Simulation summary

[GFN1-xTB (tight binding)] ScB₃N₄ (P4̄m2, tetragonal), cell parameters taken from AlB₃N₄ (remark: without LO-TO splitting): highest Γ-point phonon frequency = 1022 1/cm
[r2SCAN+D4] RbCl₂ (I4/mmm, tetragonal), cell parameters taken from CsCl₂ (remark: without LO-TO splitting): highest Γ-point phonon frequency = 366 1/cm